hexagonal MoSSe (P63mc, hexagonal), (0001) in-plane biaxial strain of +2.25%, no out-of-plane cell relaxation by PET-MAD-S 1.6+D3(BJ) (machine-learned potential) → strain energy per atom 12.89 meV/atom, average of the two in-plane principal stresses (tension taken as positive) 4.477 GPa